Computed values

CuCrSbO4 (Imma) | PBE+U | formation energy: -1.59 eV per atom
Tl2CdGeTe4 (I-42m), +1% uniaxial strain along [001] | DFT-PBEsol | energy relative to the unstrained cell: 0.386 meV/atom | uniaxial stress, positive in tension: 0.456 GPa
orthorhombic MnFe2Pt (Pmm2, #25), +1.5% uniaxial strain along [010] | DFT-PBE | density of states within about 0.2 eV of the Fermi level: 0.786 states/eV per atom | spin polarisation near the Fermi level: -22.86 % | largest spin moment on one atom: 3.411 μB | energy relative to the unstrained cell: 0.679 meV/atom | uniaxial stress, positive in tension: 1.332 GPa
cubic Ca2TiPbO6 (Fm-3m, #225) | DFT-PBEsol (remark: doubtful) | hole mass (harmonic mean over directions): 1.134 m_e